DFT (r2SCAN) run on CaAg [Cmcm, no. 63] finished: electrical resistivity at 300 K = 10.9 μΩ cm
DFT (PBEsol) run on AuSnSb2 [Cmmm, no. 65] finished: mean density of states in a window of roughly ±0.2 eV centred on EF = 0.459 states/eV per atom, average vF = 9.376 10⁵ m/s